| Formula | Symmetry | Case | Functional | Remark | Result |
|---|---|---|---|---|---|
| VCo$_2$Ge | Fm$\bar{3}$m, no. 225 | pressure: 4 GPa | DFT-PBEsol | - | total magnetic moment per atom 0.67 μB/atom |
| AlMoCo6 | P4/mmm | - | PET-OMat-S (machine-learned potential) | without LO-TO splitting | top zone-centre optical mode 337 cm^-1 |